Compound; Space group; Case; Theory; Result; experiment
GeSi2O6; C2; Sb substituting for Ge, 1 in 4; DFT (PBEsol); "lattice parameter a 8.733 Å; lattice constant b 4.927 Å; c-axis length 5.644 Å; ⟨dNN⟩ (dopant site, 4-fold coordination) 1.969 Å; relative variation of the volume per atom 3.326 %"; -
ordered In0.75Ga0.25P0.5As0.5; R3m; substitutional Si on the As site (Si_As) (next to 3 Ga and 1 In), 1 in every 8 substituted; r2SCAN meta-GGA; "lattice parameter a 4.157 Å; c-axis length 41.08 Å; ⟨dNN⟩ (dopant site, 4-fold coordination) 2.478 Å; relative variation of the volume per atom -0.263 %"; -
WMoO6; P4cc; V substituting for Mo, 1 in 4; DFT (PBEsol); "lattice parameter a 5.249 Å; ⟨dNN⟩ (dopant site, 5-fold coordination) 1.820 Å; relative variation of the volume per atom 1.737 %"; -
Zn3Pt3Ge2; Pm; substitutional Al on the Zn site (Al_Zn) (next to 5 Pt and 1 Zn), 1 in every 12 substituted; DFT (PBEsol); "lattice parameter a 5.467 Å; lattice constant b 3.915 Å; c-axis length 5.856 Å; ⟨dNN⟩ (dopant site, 6-fold coordination) 2.576 Å; relative variation of the volume per atom 0.271 %"; -
In3Sc3YN7; R3m; -; DFT (PBEsol); "lattice parameter a 3.274 Å; c-axis length 55.27 Å"; -
tetragonal iron telluride; -; -; rev-vdW-DF2; "lattice parameter a 3.619 Å; c-axis length 6.456 Å"; a = 3.822, c = 6.281 Å (tetragonal, polycrystal, 300 K, XRD Rietveld refinement)
ordered InSb0.25As0.75; P-43m; substitutional Cd on the In site (Cd_In), Cd doping level: 12.5%; DFT (PBEsol); "lattice parameter a 6.189 Å; ⟨dNN⟩ (dopant site, 4-fold coordination) 2.656 Å; relative variation of the volume per atom -0.610 %"; -
ThWB4; Cmmm; Fe substituting for W, 1 in 4; r2SCAN meta-GGA; "lattice parameter a 7.487 Å; lattice constant b 9.627 Å; c-axis length 3.755 Å; ⟨dNN⟩ (dopant site, 11-fold coordination) 2.442 Å; relative variation of the volume per atom -0.790 %"; -